Calculated properties

We ran r2SCAN ΔSCF on r2SCAN+rVV10 geometries on a surface Hf atom (bonded to 4 O, and to O and F of the adsorbate; 0.8 Å below the adsorbate-free surface's top heavy atom) beside intact adsorbed hexafluoroacetylacetone (enol) on bare monoclinic HfO2(001) (coverage 0.95 per nm²) (remark: its lab check passed, but had no case like this; the surface is metastable, as it has a lower form; its calibration, in a metal, may not carry over; at best metastable, as a reacted form is lower; a bond of the surface opens; less sure for a transition metal in a compound) and found that its Hf 4f7/2 BE (vs. E_vac of the adsorbate-free surface, one-point calibration to experiment) is 22.43 eV.